{"formula": "ordered Mg0.5Zn0.5Al2O4", "sg": "R-3m, No. 166", "xc": "r2SCAN", "K0 [GPa]": 207}
{"formula": "Ba4CuNiO12Ti2", "sg": "C2/m, No. 12", "xc": "r2SCAN", "K0 [GPa]": 124}
{"formula": "F7SrTa", "sg": "P21/m, No. 11", "xc": "r2SCAN", "crystallographic density Dx [g/cm^3]": 5.66, "crystal binding energy relative to isolated atoms [eV/atom]": 5.60}
{"formula": "Mo5N15Ti11", "sg": "P3m1, No. 156", "xc": "r2SCAN", "mean atomic volume [A^3/atom]": 9.8}
{"formula": "Cm3TaO7", "sg": "Pnma, No. 62", "xc": "HSE06", "theoretical Eg (direct) [eV]": 4.23}
{"formula": "Co4FeMn3 (111) surface", "sg": "P4/mmm, No. 123", "xc": "r2SCAN", "vacuum work function [eV]": 4.36}
{"formula": "As2MgO5", "sg": "P-1, No. 2", "xc": "r2SCAN", "mean atomic volume [A^3/atom]": 15.9}
{"formula": "InGeSe3", "sg": "P-31m", "xc": "r2SCAN+rVV10", "K0 [GPa]": 32}